1. MnCo8 (I4/mmm), (211) surface: r2SCAN work function 4.44 eV